Simulation summary

crystal & symmetry & system & method & result \\
\hline
Ti4N5 & I4/m & - & a learned potential, harmonic, on a structure that the potential relaxed and DFT didn't & lowest zone-center optical phonon frequency (MLIP, imaginary shown as negative) 131 cm⁻¹; maximum phonon frequency at Γ from a machine-learned interatomic potential (no NAC) 643 cm⁻¹; phonon ω$_{min}$ over cell-doubling q (ML potential, < 0 if imaginary) 102 cm⁻¹; most negative phonon frequency (MLIP, 0 if no imaginary modes) 0 cm⁻¹; highest phonon frequency from a machine-learned interatomic potential 720 cm⁻¹; MLIP-predicted mean phonon wavenumber 414 cm⁻¹ \\
F$_{2}$O$_{11}$Te$_{4}$ & C2 & - & a learned potential, harmonic, on a structure that the potential relaxed and DFT didn't & lowest zone-center optical phonon frequency (MLIP, imaginary shown as negative) 99 cm⁻¹; maximum phonon frequency at Γ from a machine-learned interatomic potential (no NAC) 898 cm⁻¹; phonon ω$_{min}$ over cell-doubling q (ML potential, < 0 if imaginary) 55 cm⁻¹; most negative phonon frequency (MLIP, 0 if no imaginary modes) 0 cm⁻¹; highest phonon frequency from a machine-learned interatomic potential 928 cm⁻¹; MLIP-predicted mean phonon wavenumber 432 cm⁻¹ \\
F$_{4}$SrTi & I4$_{1}$/amd & - & PET-OMat, harmonic (on a structure that the potential relaxed and DFT didn't) & lowest zone-center optical phonon frequency (MLIP, imaginary shown as negative) -70 cm⁻¹; maximum phonon frequency at Γ from a machine-learned interatomic potential (no NAC) 393 cm⁻¹; phonon ω$_{min}$ over cell-doubling q (ML potential, < 0 if imaginary) 45 cm⁻¹; most negative phonon frequency (MLIP, 0 if no imaginary modes) -70 cm⁻¹; highest phonon frequency from a machine-learned interatomic potential 393 cm⁻¹ \\
Li2YBiI6 & P21/m & - & PET-MAD, harmonic (on a structure that the potential relaxed and DFT didn't) & lowest zone-center optical phonon frequency (MLIP, imaginary shown as negative) 17 cm⁻¹; maximum phonon frequency at Γ from a machine-learned interatomic potential (no NAC) 313 cm⁻¹; phonon ω$_{min}$ over cell-doubling q (ML potential, < 0 if imaginary) 10 cm⁻¹; most negative phonon frequency (MLIP, 0 if no imaginary modes) 0 cm⁻¹; highest phonon frequency from a machine-learned interatomic potential 334 cm⁻¹; MLIP-predicted mean phonon wavenumber 106 cm⁻¹ \\
Cs2HgCl4 & Ama2 & - & PET-MAD, harmonic (on a structure that the potential relaxed and DFT didn't) & lowest zone-center optical phonon frequency (MLIP, imaginary shown as negative) 20 cm⁻¹; maximum phonon frequency at Γ from a machine-learned interatomic potential (no NAC) 241 cm⁻¹; phonon ω$_{min}$ over cell-doubling q (ML potential, < 0 if imaginary) 5 cm⁻¹; most negative phonon frequency (MLIP, 0 if no imaginary modes) 0 cm⁻¹; highest phonon frequency from a machine-learned interatomic potential 244 cm⁻¹; MLIP-predicted mean phonon wavenumber 96 cm⁻¹ \\
Ba2BC2N2(CN) & R3m & - & a learned potential, harmonic, on a structure that the potential relaxed and DFT didn't & lowest zone-center optical phonon frequency (MLIP, imaginary shown as negative) -109 cm⁻¹; maximum phonon frequency at Γ from a machine-learned interatomic potential (no NAC) 2096 cm⁻¹; phonon ω$_{min}$ over cell-doubling q (ML potential, < 0 if imaginary) -101 cm⁻¹; most negative phonon frequency (MLIP, 0 if no imaginary modes) -109 cm⁻¹; highest phonon frequency from a machine-learned interatomic potential 2096 cm⁻¹ \\
IN$_{3}$Na$_{2}$ & P2$_{1}$/c & element: N & PET-MAD, harmonic (on a structure that the potential relaxed and DFT didn't) & lowest zone-center optical phonon frequency (MLIP, imaginary shown as negative) 40 cm⁻¹; maximum phonon frequency at Γ from a machine-learned interatomic potential (no NAC) 2153 cm⁻¹; phonon ω$_{min}$ over cell-doubling q (ML potential, < 0 if imaginary) 31 cm⁻¹; most negative phonon frequency (MLIP, 0 if no imaginary modes) 0 cm⁻¹; highest phonon frequency from a machine-learned interatomic potential 2206 cm⁻¹; MLIP-predicted mean phonon wavenumber 373 cm⁻¹ \\
Ba$_{2}$CrO$_{6}$Ta & Fm$\bar{3}$m & - & PET-OMat, harmonic (on a structure that the potential relaxed and DFT didn't) & lowest zone-center optical phonon frequency (MLIP, imaginary shown as negative) 123 cm⁻¹; maximum phonon frequency at Γ from a machine-learned interatomic potential (no NAC) 763 cm⁻¹; phonon ω$_{min}$ over cell-doubling q (ML potential, < 0 if imaginary) 85 cm⁻¹; most negative phonon frequency (MLIP, 0 if no imaginary modes) 0 cm⁻¹; highest phonon frequency from a machine-learned interatomic potential 773 cm⁻¹; MLIP-predicted mean phonon wavenumber 305 cm⁻¹ \\
F$_{7}$GeLiMn & P3 & - & a learned potential, harmonic, on a structure that the potential relaxed and DFT didn't & lowest zone-center optical phonon frequency (MLIP, imaginary shown as negative) 53 cm⁻¹; maximum phonon frequency at Γ from a machine-learned interatomic potential (no NAC) 699 cm⁻¹; phonon ω$_{min}$ over cell-doubling q (ML potential, < 0 if imaginary) 30 cm⁻¹; most negative phonon frequency (MLIP, 0 if no imaginary modes) 0 cm⁻¹; highest phonon frequency from a machine-learned interatomic potential 701 cm⁻¹; MLIP-predicted mean phonon wavenumber 320 cm⁻¹ \\
Cu$_{2}$Te$_{3}$ & Immm & - & PET-MAD, harmonic (on a structure that the potential relaxed and DFT didn't) & lowest zone-center optical phonon frequency (MLIP, imaginary shown as negative) -19 cm⁻¹; maximum phonon frequency at Γ from a machine-learned interatomic potential (no NAC) 171 cm⁻¹; phonon ω$_{min}$ over cell-doubling q (ML potential, < 0 if imaginary) -37 cm⁻¹; most negative phonon frequency (MLIP, 0 if no imaginary modes) -37 cm⁻¹; highest phonon frequency from a machine-learned interatomic potential 174 cm⁻¹ \\
H$_{4}$NaV & P$\bar{6}$ & - & PET-OMat, harmonic (on a structure that the potential relaxed and DFT didn't) & lowest zone-center optical phonon frequency (MLIP, imaginary shown as negative) 87 cm⁻¹; maximum phonon frequency at Γ from a machine-learned interatomic potential (no NAC) 1690 cm⁻¹; phonon ω$_{min}$ over cell-doubling q (ML potential, < 0 if imaginary) -67 cm⁻¹; most negative phonon frequency (MLIP, 0 if no imaginary modes) -67 cm⁻¹; highest phonon frequency from a machine-learned interatomic potential 1690 cm⁻¹ \\
Ba$_{3}$O$_{9}$TeZr$_{2}$ & P$\bar{3}$m1 & - & a learned potential, harmonic, on a structure that the potential relaxed and DFT didn't & lowest zone-center optical phonon frequency (MLIP, imaginary shown as negative) -132 cm⁻¹; maximum phonon frequency at Γ from a machine-learned interatomic potential (no NAC) 780 cm⁻¹; phonon ω$_{min}$ over cell-doubling q (ML potential, < 0 if imaginary) -168 cm⁻¹; most negative phonon frequency (MLIP, 0 if no imaginary modes) -174 cm⁻¹; highest phonon frequency from a machine-learned interatomic potential 792 cm⁻¹ \\
Ca$_{3}$N$_{2}$ (tricalcium dinitride) & F$\bar{4}$3m & - & PET-MAD, harmonic (on a structure that the potential relaxed and DFT didn't) & lowest zone-center optical phonon frequency (MLIP, imaginary shown as negative) 96 cm⁻¹; maximum phonon frequency at Γ from a machine-learned interatomic potential (no NAC) 559 cm⁻¹; phonon ω$_{min}$ over cell-doubling q (ML potential, < 0 if imaginary) 58 cm⁻¹; most negative phonon frequency (MLIP, 0 if no imaginary modes) 0 cm⁻¹; highest phonon frequency from a machine-learned interatomic potential 586 cm⁻¹; MLIP-predicted mean phonon wavenumber 261 cm⁻¹ \\
Ni$_{3}$O$_{12}$Pt$_{5}$ & Immm & - & PET-OMat, harmonic (on a structure that the potential relaxed and DFT didn't) & lowest zone-center optical phonon frequency (MLIP, imaginary shown as negative) 101 cm⁻¹; maximum phonon frequency at Γ from a machine-learned interatomic potential (no NAC) 744 cm⁻¹; phonon ω$_{min}$ over cell-doubling q (ML potential, < 0 if imaginary) -42 cm⁻¹; most negative phonon frequency (MLIP, 0 if no imaginary modes) -42 cm⁻¹; highest phonon frequency from a machine-learned interatomic potential 760 cm⁻¹ \\